formula, system, method, remark, result
gaseous NbCl4(NHMe), name: tetrachloro(methylamido)niobium, ωB97M-V//ωB97X-D3(BJ), not checked against measurements; the ion is at best metastable, adiabatic IE 8.82 eV
gaseous AlHEt, name: ethylhydridoaluminium, PBE0-D3(BJ)//ωB97X-D3(BJ), -, adiabatic IE 6.59 eV
gaseous BHEt, name: ethylhydridoboron, CCSD(T)//ωB97X-D3(BJ), -, adiabatic IE 6.86 eV
gaseous RhI, name: rhodium monoiodide, CCSD(T)//ωB97X-D3(BJ), "not checked against measurements; includes a large, rough spin-orbit shift; a ground state's spin is unsure", adiabatic IE 8.26 eV
gaseous BH2(NHMe), name: (methylamino)borane, ωB97M-V//ωB97X-D3(BJ), not checked against measurements, adiabatic IE 9.73 eV
gaseous VH4, name: vanadium tetrahydride, CCSD(T)//ωB97X-D3(BJ), not checked against measurements; spin-contaminated, adiabatic ionization potential with rearrangement of the cation 6.76 eV; E(neutral) − E(anion) at the anion's equilibrium geometry 2.69 eV
gaseous CF3C(O)OC(O)CF2, -, ωB97M-V//ωB97X-D3(BJ), not checked against measurements, adiabatic ionization potential with rearrangement of the cation 8.05 eV
gaseous Fe(chd)(CO)2, "name: dicarbonyl(1,3-cyclohexadiene)iron", B2GP-PLYP-D3(BJ)//ωB97X-D3(BJ), not checked against measurements; a ground state's spin is unsure, adiabatic IE 6.94 eV